First-principles data

When InGa4P4Sb in Imm2 (-1% biaxial strain in the (001) plane) is calculated with PET-MAD-S 1.6+D3(BJ) (machine-learned potential), the ΔE vs. the undeformed cell is 1.498 meV atom⁻¹ and the mean biaxial stress (tension positive) is -1.102 GPa. We ran LAK on hexagonal La2O3 (+2% axial strain along [11-20] at fixed cross-section) and found that its ΔE vs. the undeformed cell is 3.842 meV atom⁻¹ and its longitudinal stress in uniaxial tension (+) or compression (−) is 3.882 GPa. When CdZn2O3 in P3m1 (+2.25% biaxial strain in the (10-10) plane) is calculated with MACE-MPA-0 (machine-learned potential), the ΔE vs. the undeformed cell is 6.902 meV atom⁻¹ and the mean biaxial stress (tension positive) is 3.585 GPa. When HfTa2Ge2 in P4/mbm, no. 127 (ε_[110] = +2%, uniaxial) is calculated with PET-OMat-S (machine-learned potential), the ΔE vs. the undeformed cell is 4.419 meV atom⁻¹ and the longitudinal stress in uniaxial tension (+) or compression (−) is 4.037 GPa. When MgZnCo4S8 in F-43m, no. 216 (-3% equibiaxial strain in (111)) is calculated with CHGNet 0.3.0 (machine-learned potential), the ΔE vs. the undeformed cell is 10.05 meV atom⁻¹ and the mean biaxial stress (tension positive) is -3.179 GPa. When Pb4SnS3Se2 in I4/mmm, no. 139 ((110)-plane biaxial strain: +3.6%, cell clamped out of plane) is calculated with MACE-MPA-0 (machine-learned potential), the ΔE vs. the undeformed cell is 22.52 meV atom⁻¹ and the mean biaxial stress (tension positive) is 2.938 GPa. We ran SG4 on AuSi2 in Pbca, no. 61 (sheared by +4.5% between the [100] and [001] axes) and found that its ΔE vs. the undeformed cell is 5.366 meV atom⁻¹ and its τ_shear is 2.223 GPa. When SnPb2TeO4Br2 in Amm2, no. 38 ((100)-plane biaxial strain: +2.4%, cell clamped out of plane) is calculated with PET-OMat-S (machine-learned potential), the ΔE vs. the undeformed cell is 6.257 meV atom⁻¹ and the mean biaxial stress (tension positive) is 1.845 GPa. When Ru4Pd4Ni in I4/mmm, no. 139 (ε_[001] = +3%, uniaxial) is calculated with MACE-MPA-0 (machine-learned potential), the ΔE vs. the undeformed cell is 7.653 meV atom⁻¹ and the longitudinal stress in uniaxial tension (+) or compression (−) is 5.801 GPa. When Zn6S3Se2Te in R3m (+4.5% shear strain between [0001] and [1-100]) is calculated with Stillinger-Weber (force field), the ΔE vs. the undeformed cell is 4.117 meV atom⁻¹ and the τ_shear is 1.306 GPa. When chalcopyrite CuAlSe2 in I-42d (-0.5% uniaxial strain along [001]) is calculated with SevenNet-l3i5 (machine-learned potential), the ΔE vs. the undeformed cell is 0.077 meV atom⁻¹ and the longitudinal stress in uniaxial tension (+) or compression (−) is -0.223 GPa. We ran rev-vdW-DF2 on NbS3-I (-1.6% equibiaxial strain in (001)) and found that its ΔE vs. the undeformed cell is 5.625 meV atom⁻¹ and its mean biaxial stress (tension positive) is -2.820 GPa. We ran r²SCAN on CrSi in P213 (+3% biaxial strain in the (110) plane) (remark: doubtful) and found that its ΔE vs. the undeformed cell is 28.18 meV atom⁻¹. When Ag5PdAl9 in R3, no. 146 (+3.6% equibiaxial strain in (10-10)) is calculated with PET-OMat-S (machine-learned potential), the ΔE vs. the undeformed cell is 16.66 meV atom⁻¹ and the mean biaxial stress (tension positive) is 3.904 GPa. We ran Tersoff (force field) on SiGe in P-4m2, no. 115 (+0.5% equibiaxial strain in (100)) and found that its ΔE vs. the undeformed cell is 0.619 meV atom⁻¹ and its mean biaxial stress (tension positive) is 0.927 GPa. We ran rigid-ion Morse (force field) on 2H-CuCrO2 (+1.5% equibiaxial strain in (0001)) and found that its ΔE vs. the undeformed cell is 4.673 meV atom⁻¹ and its mean biaxial stress (tension positive) is 4.317 GPa.